Compound, Symmetry, Theory, Result
Y3NbPd12, P4/mmm, DFT (r2SCAN), λ_dip (reflectance) 550 nm; reflectance at the dip 50 %
MgCuZn4, Pmma, DFT (r2SCAN), imaginary part of the dielectric constant due to interband transitions at 0.5 eV 135; imaginary part of the dielectric constant due to interband transitions at 0.75 eV 61; imaginary part of the dielectric constant due to interband transitions at 1 eV 36; imaginary part of the dielectric constant due to interband transitions at 1.25 eV 23; imaginary part of the dielectric constant due to interband transitions at 1.5 eV 20; imaginary part of the dielectric constant due to interband transitions at 2 eV 29